{"formula": "subsurface interstitial H under the Si/Ti-terminated Ti5Si3(0001) surface", "case": "2.1 H atoms/nm², most stable site up to 2.15 Å deep", "xc": "rev-vdW-DF2", "vibrational frequency of H in the fixed host (lowest of three modes) [cm⁻¹]": 630, "vibrational frequency of H in the fixed host (middle of three modes) [cm⁻¹]": 713, "vibrational frequency of H in the fixed host (highest of three modes) [cm⁻¹]": 720}
{"formula": "the transition state for diffusion of H into the Al/Ru-terminated RuAl(110) surface", "case": "the most weakly bound atom of an adsorbed layer of 10.5 H atoms/nm² (8 per cell), with the others left on the surface, between its most stable site on the surface and that up to 2.15 Å deep", "xc": "rev-vdW-DF2", "vibrational frequency of H in the fixed host (lower of two modes across the path) [cm⁻¹]": 504, "vibrational frequency of H in the fixed host (higher of two modes across the path) [cm⁻¹]": 2052}
{"formula": "subsurface H_i below the stepped Rh(211) surface", "case": "least tightly bound of 7 adsorbed H per cell (9.9 per nm²), incorporated at its most favorable site 2.15 to 4.3 Å into the slab, with the others kept on the surface", "xc": "rev-vdW-DF2", "vibrational frequency of H in the fixed host (lowest of three modes) [cm⁻¹]": 570, "vibrational frequency of H in the fixed host (middle of three modes) [cm⁻¹]": 585, "vibrational frequency of H in the fixed host (highest of three modes) [cm⁻¹]": 642}